InAlN2 (P3m1), (11-20) surface, 5.0 Å film
functional: HSE06@PBE
calculated E_g: 1.79 eV
experiment: Al0.5In0.5N (alloy, wurtzite, P63mc): optical gap = 2.56 eV (film, sputtered on sapphire, degenerate n-type 10^20-10^21 cm-3, Burstein-Moss shifted)